1. wurtzite-phase Al0.67Sc0.33N(0001) layer between two molybdenum (110) contacts held at the same potential, 8 cation planes thick, ordered alloy with zigzag chains of the rarer cation, bcc Mo strained to fit the film, abrupt single-domain model, with Pt in place of the metal of the electrode's first plane at its top interface, polarized toward the top interface: PBEsol on r2SCAN+rVV10 geometries (remark: not checked against measurements; an electrode reconstructed) shift in the top-interface electron SBH from the unmodified interface's 0.18 eV
2. a shorted capacitor of polar (Pca21) Hf0.5Zr0.5O2 (111) between Ru(0001) electrodes, 6 cation planes thick, ordered alloy, hcp Ru strained to fit the film, abrupt single-domain model, polarization counted from cubic fluorite, with Ta in place of the metal of the electrode's first plane at its top interface, polarized toward the top interface: RPBE on r2SCAN+rVV10 geometries (remark: not checked against measurements; the film became distorted at an interface) shift in the top-interface electron SBH from the unmodified interface's -0.73 eV